Computed values

epsilon-InSe, +2% biaxial strain in the (0001) plane, other dimensions held; PET-OMAD-S+D3(BJ) (machine-learned potential); lowest optical phonon frequency at Γ (imaginary shown as negative) 21.21 cm^-1
Al2PN (P-4m2), at 2 GPa; PET-MAD-S 1.6 (machine-learned potential); atomic volume 14.6 Å^3/atom
InGaAlAs3 (P3m1); PET-MAD-S 1.6 (machine-learned potential); Hill shear modulus 34.28 GPa; modulus of elasticity (Hill average) 86.86 GPa; elastic tensor component C11 110.3 GPa; elastic tensor component C12 43.08 GPa; elastic tensor component C13 29.04 GPa; elastic tensor component C33 136.3 GPa
CdZn3S3Te (P3m1); PET-OMAD-S (machine-learned potential); atomic volume 22.7 Å^3/atom
Sr2TiSnO6 (I4/m), +1.6% uniaxial strain along [100]; PBEsol (remark: without LO-TO splitting); ω_max(Γ) 780 cm^-1
Al4As3Sb (Amm2), on the lattice of Ga4As3Sb; HSEsol; calculated direct gap E_g,dir 1.399 eV
VMnFe4 (P63mc); PBEsol (remark: doubtful); ΔE_f -0.01 eV atom⁻¹
GeZrO4 (P2_1/m); PBE; shortest Zr nearest-neighbour distance 1.932 angstrom; distance from Zr to its farthest first-shell neighbor 2.227 angstrom
CuBiH4 (Cmmm); LDA; atomic volume 10.6 Å^3/atom
TiCo4Al (F-43m); EAM (force field) (remark: without LO-TO splitting); ω_max(Γ) 402 cm^-1
TiV2NbO8 (Pm), +3% uniaxial strain along [001]; PBEsol; near-Fermi-level density of states (DOS, window half-width ≈ 0.4 eV) 0.319 states/eV per atom; electron spin polarization in an energy window around E_F 46.09 %; highest spin moment of any atom 0.929 μ_B; strain energy E_s 1.762 meV per atom; uniaxial stress (+ tensile, − compressive) 1.363 GPa
Ti2CoCu (P4/mmm), +1% uniaxial strain along [100]; r2SCAN; near-Fermi-level density of states (DOS, window half-width ≈ 0.2 eV) 1.080 states/eV per atom; ⟨v_F⟩ 2.557 10⁵ m/s; strain energy E_s 0.664 meV per atom; uniaxial stress (+ tensile, − compressive) 1.396 GPa